According to r²SCAN + SOC, Sr5Sn2P6 (Pbam) (remark: The undoped crystal's own electrons and holes change the coefficient by 10 μV/K or more up to 10¹⁸ per cm³ at 600 K and up to 10¹⁹ at 900 K, and the second set's often at heavier doping and lower temperature too. Those values, of which some even have their sign reversed, hang on the gap, and on giving electrons and holes the same relaxation time. r2SCAN usually makes a gap too narrow. HSE06 gives these bands a gap of 1.02 eV) has a relaxation-time-normalized electrical conductivity of the undoped crystal parallel to the a axis at 600 K of 0.0034 ×10¹⁸ per Ω m s, a relaxation-time-normalized electrical conductivity of the undoped crystal parallel to the a axis at 900 K of 0.043 ×10¹⁸ per Ω m s, an intrinsic electrical conductivity in the b direction divided by the relaxation time at 600 K of 0.0049 ×10¹⁸ per Ω m s, an intrinsic electrical conductivity in the b direction divided by the relaxation time at 900 K of 0.066 ×10¹⁸ per Ω m s, a relaxation-time-normalized electrical conductivity of the undoped crystal parallel to the c axis at 600 K of 0.021 ×10¹⁸ per Ω m s and a relaxation-time-normalized electrical conductivity of the undoped crystal parallel to the c axis at 900 K of 0.33 ×10¹⁸ per Ω m s. At the r2SCAN meta-GGA level, monoclinic B3H4NO5 (C2/c) shows an average self-force constant of N of 1024 N/m, an average self-force constant of H of 256 N/m, an average self-force constant of B of 568 N/m and an average self-force constant of O of 439 N/m.